First-principles data

[r2SCAN+rVV10] β-Si3N4(10-10) with 4.5 NH2 and 4.5 NH per nm², after adsorbing 1.5 HF per nm², 1.32 nm² cell: mean net atomic charge (Bader) of added H with 1 N neighbours = 0.39 e, mean H-N bond length for added hydrogen bonded to 1 N = 1.019 Å